First-principles data

At the r2SCAN+D3(BJ) level, a neutral H interstitial in CsCdN3O6 [R3] (33-atom cell, from the pure elements) shows a ΔE_f of 0.6 eV.
At the r²SCAN level, a neutral vacancy on the vanadium sublattice (v_V) in a sheet of VSe2 (supercell size: 36 atoms, chemical potential limit: V-rich) (remark: doubtful: it includes the strain energy of another functional's geometry) shows a ΔE_f of 5.5 eV.
According to r2SCAN+D3(BJ), a neutral Ag antisite on the Au site (Ag_Au) in AuAgIn [I4mm] (27-site supercell, all Δμ = 0 relative to the elemental phases) has a ΔE_f of 0.3 eV.
According to r²SCAN, a neutral vacancy on the Mg sublattice (V_Mg) in MgGa2 [Fd-3m] (supercell size: 48 atoms, chemical potential limit: Ga-rich) has a ΔE_f of 0.4 eV.
At the GGA-PBEsol level, a neutral Si antisite on the Hf site (Si_Hf) in Hf2Mo3Si [P63/mmc] (36-site supercell, all Δμ = 0 relative to the elemental phases) shows a ΔE_f of 1.5 eV.
According to HSE06, a neutral vacancy on the Si sublattice (V_Si) in W2Si [I4/mcm] (supercell size: 24 atoms, chemical potential limit: Si-rich) (remark: doubtful: it includes the strain energy of another functional's geometry) has a ΔE_f of 2.2 eV.
According to GGA-PBEsol, a neutral vacancy on the N sublattice (V_N) (site 1 of 3) in YWN3 [Pmc21] (30-site supercell, all Δμ = 0 relative to the elemental phases) has a ΔE_f of 2.4 eV.
According to r²SCAN, a neutral Ti antisite on the Sr site (Ti_Sr) in SrTiF5 [C2/c] (28-site supercell, all Δμ = 0 relative to the elemental phases) has a ΔE_f of 3.7 eV.